Computed values

PET-OMat-S (machine-learned potential) gives LaScCu2Ni2 (space group P-3m1, no. 164) a volume of 17.5 Å³/atom.
PET-OMat-S (machine-learned potential) gives In8Al (space group I4/mmm, no. 139) a volume of 26.6 Å³/atom.